Computed values

Formula	System	Functional	Remark	Reaction enthalpy at 298 K [eV]
the reaction MoOCl4(g) + Si2Cl6(g) + 6 H2(g) → MoSi2(s) + 10 HCl(g) + H2O(g)	-	ωB97M(2) with measured sublimation enthalpies and rev-vdW-DF2's formation energy of the solid	the same calculation in ωB97M-V missed its lab check	2.36
reaction Rh(MeCp)(chd)(g) + 3/2 O3(g) → Rh(s) + cyclo[C(CH2)CHCHCHCH](g) + C6H6(g) + 3/2 O2(g) + 3/2 H2O(g)	chd: 1,3-cyclohexadiene	ωB97M(2) with measured sublimation enthalpies	the same calculation in ωB97M-V missed its lab check	-5.09
reaction Ru(dmbd)(CO)3(g) + Al(C2H5)3(g) → RuAl(s) + dmbd(g) + 3 C2H4(g) + 3 CO(g) + 3/2 H2(g)	dmbd: 2,3-dimethylbutadiene	ωB97M-V with measured sublimation enthalpies and rev-vdW-DF2's formation energy of the solid	this method missed its lab check	2.66
reaction 1/2 [Cu(Me-amd)]2(g) + 1/8 O2(g) → Cu(s) + 3/4 HMe-amd(g) + 1/4 CH3NC(CH3)NCO(g)	HMe-amd: N,N'-dimethylacetamidine, Me-amd: N,N'-dimethylacetamidinate	ωB97M-V with measured sublimation enthalpies	this method missed its lab check	-0.80
reaction NiCp(NO)(g) + HCHO(g) → Ni(s) + 5/2 C2H2(g) + CO(g) + H2(g) + NO(g)	-	CCSD(T) with measured sublimation enthalpies	-	5.37
reaction Mo(N(CH3)2)4(g) + 17/6 AlH3(N(CH3)3)(g) → Mo(s) + 17/6 AlH2(N(CH3)2)(g) + 17/6 N(CH3)3(g) + HN(CH3)2(g) + 3/4 H2(g) + 1/12 N2(g) + 1/3 CH4(g)	-	ωB97M(2) with measured sublimation enthalpies	the same calculation in ωB97M-V missed its lab check	-0.78
reaction Ru(acac)3(g) + 27/10 SiH4(g) → Ru(s) + 27/10 SiH3OC(CH3)(CHC(CH3)(O))(g) + 3/10 CO2(g) + 6/5 CH4(g)	acac: acetylacetonate	ωB97M-V with measured sublimation enthalpies	this method missed its lab check	-3.03
the reaction 5 Mo(CO)6(g) + 3 SiH3N(CH3)2(g) → Mo5Si3(s) + 3 CH3NCH2(g) + 30 CO(g) + 6 H2(g)	-	ωB97M-V with measured sublimation enthalpies and rev-vdW-DF2's formation energy of the solid	this method missed its lab check	11.53
the reaction 10 TiF4(g) + 12 SiHCl3(g) → TiSi2(s) + 9 TiCl4(g) + 10 SiF4(g) + 6 H2(g)	-	ωB97M-V with measured sublimation enthalpies and rev-vdW-DF2's formation energy of the solid	this method missed its lab check	-10.67
the reaction 2 Ni(PF3)4(g) + 27 [Al(CH3)2Cl]2(g) + 57/2 H2(g) → Ni2Al3(s) + 24 Al(CH3)2F(g) + 27 Al(CH3)Cl2(g) + 33 CH4(g) + 8 PH3(g)	-	CCSD(T) with measured sublimation enthalpies and rev-vdW-DF2's formation energy of the solid	-	-3.02
reaction 2 WOCl4(g) + 6 HI(g) → W(s) + WO2Cl2(g) + 3 I2(g) + 6 HCl(g)	-	ωB97M(2) with measured sublimation enthalpies	the same calculation in ωB97M-V missed its lab check	1.76
the reaction Ir(hfac)(CO)2(g) + O2(g) → Ir(s) + CF3CHO(g) + 3/2 CF2O(g) + 7/2 CO(g)	hfac: hexafluoroacetylacetonate	ωB97M(2) with measured sublimation enthalpies	the same calculation in ωB97M-V missed its lab check	-1.27
the reaction Co(acac)2(g) + 2 SiH3CH3(g) → CoSi2(s) + 2 CH3CCH(g) + C2H4(g) + 2 HCHO(g) + 2 CO(g) + 5 H2(g)	acac: acetylacetonate	ωB97M(2) with measured sublimation enthalpies and rev-vdW-DF2's formation energy of the solid	the same calculation in ωB97M-V missed its lab check	7.37
reaction Ni(EtCp)2(g) + 2 SiH3N(CH3)2(g) → NiSi2(s) + 2 cyclo[C(CHCH3)CHCHCHCH](g) + 2 HN(CH3)2(g) + 3 H2(g)	-	ωB97M(2) with measured sublimation enthalpies and rev-vdW-DF2's formation energy of the solid	the same calculation in ωB97M-V missed its lab check	1.75
the reaction Pt(acac)2(g) + 3/4 Zn(C2H5)2(g) → Pt(s) + 3/4 Zn(g) + 7/4 Hacac(g) + 15/8 C2H4(g) + 1/2 CO(g)	Hacac: acetylacetone (enol), acac: acetylacetonate	ωB97M-V with measured sublimation enthalpies	this method missed its lab check	0.15